We ran GGA-PBEsol on germanium-site arsenic (As_Ge) (4-fold site) in Ca2Pd4SnGe3 in P-4m2, #115 (1 out of 12) and found that its density of states within about 0.4 eV of the Fermi level is 0.490 states/eV per atom.
We ran OFR2 on BaCu2In in R-3m (remark: doubtful: it includes the strain energy of another functional's geometry) and found that its formation energy is -0.19 eV per atom.
We ran MACE-MPA-0 (machine-learned potential) on the (100) surface of BaPtIn3 in P4/nmm (9.6 Å film) and found that its surface energy is 0.58 J/m².
We ran r2SCAN+SOC on Zr8Bi(001) in I4/mmm, #139 (film thickness 4.2 Å) (remark: doubtful) and found that its density of states within about 0.2 eV of the Fermi level is 0.898 states/eV per atom.
When MnBr2 in P63mc, #186 is calculated with r2SCAN+rVV10, the volume is 26.5 Å³ per atom.
We ran GGA-PBEsol on a (001) film of CrIr2 (about 8 Å thick ({0001} on the underlying hexagonal axes)) and found that its density of states within about 0.2 eV of the Fermi level is 1.141 states/eV per atom.
When a neutral hafnium monovacancy (V_Hf) in HfIr4Al3 in P4/mmm, #123 (32-atom host supercell, chemical potentials taken from the elemental phases) is calculated with MS0 (remark: doubtful: it includes the strain energy of another functional's geometry), the formation energy is 4.24 eV.
When Ni substituting for Nb in rhombohedral KNbO3 in R3m (11.1% Ni) is calculated with r²SCAN (remark: doubtful), the net spin moment of the cell is 0.999 μB.
When a neutral potassium monovacancy (V_K) in K2MgCoH6 in P-3, #147 (30-atom host supercell, chemical potentials taken from the elemental phases) is calculated with rev-vdW-DF2 (remark: doubtful: it includes the strain energy of another functional's geometry), the formation energy is 0.65 eV.
When a neutral gallium monovacancy (V_Ga) in RhCoZnGa in F-43m, #216 (32-atom host supercell, chemical potentials taken from the elemental phases) is calculated with HSE (remark: doubtful: it includes the strain energy of another functional's geometry), the formation energy is 4.20 eV.
When Mo4S4SeTe3 in Cm is calculated with r2SCAN+D3(BJ), the lattice constant a is 27.17 Å, the lattice constant b is 3.316 Å and the lattice constant c is 5.707 Å.
When carbon-site nitrogen (N_C) in Y6In2C in Fm-3m, #225 (1 out of 4) is calculated with GGA-PBEsol, the density of states within about 0.4 eV of the Fermi level is 0.681 states/eV per atom.
When AuIn(10-10) in P63/mmc, #194 (film thickness 7.4 Å) is calculated with HISS+SOC (remark: doubtful: it includes the strain energy of another functional's geometry), the surface energy is 0.68 J/m².
We ran TM on Ta3Mo5 in Im-3m and found that its density of states within about 0.4 eV of the Fermi level is 0.596 states/eV per atom.
When zinc-site aluminum (Al_Zn) in La6Ru2Zn in C2/m, #12 (1 out of 4) is calculated with HSE, the density of states within about 0.4 eV of the Fermi level is 0.813 states/eV per atom.
When Ti3C2N in Immm, #71 is calculated with r2SCAN-L (remark: doubtful: it includes the strain energy of another functional's geometry), the formation energy is -1.34 eV per atom.
When ErCuPb in P63mc, #186 is calculated with GGA-PBEsol, the net magnetic moment is 0.88 μB per atom.
We ran r²SCAN on YAlO3 in Imma, #74 and found that its mean electron effective mass is 0.77 electron masses.
When Ir3PtGa4(110) in P4/mmm, #123 (film thickness 8.2 Å) is calculated with GGA-PBEsol, the work function is 5.05 eV.
When selenium-site tellurium (Te_Se) (site 3 of 3) in ordered SrS0.25Se0.75 in P2/c, #13 (1 out of 12) is calculated with evGW0@r2SCAN, the theoretical widest gap near the Fermi level is 3.620 eV and the theoretical gap between filled and empty levels is 3.620 eV.
We ran PBEsol+SOC on ZrTaCoNi3 in R3m, #160 and found that its energy of mixing from ZrTaCo4 and ZrTaNi4 in the F-43m structure is -4.016 meV/atom.
We ran MS-PBEl on niobium-site yttrium (Y_Nb) (site 3 of 3) in Nb5Si3 in Fmmm, #69 (1 out of 20) (remark: doubtful: it includes the strain energy of another functional's geometry) and found that its substitution energy is 0.89 eV.
When a neutral hafnium monovacancy (V_Hf) (site 2 of 3) in Hf5NbRu6 in Immm, #71 (24-atom host supercell, chemical potentials taken from the elemental phases) is calculated with GGA-PBEsol, the formation energy is 3.54 eV.
When gallium-site aluminum (Al_Ga) in Sc4Rh2Ga in R-3m, #166 (1 out of 4) is calculated with r²SCAN, the lattice constant a is 4.598 Å, the lattice constant c is 21.99 Å, the mean distance from the doped site to its 14 nearest neighbours is 3.000 Å and the change in volume per atom is 0.257 %.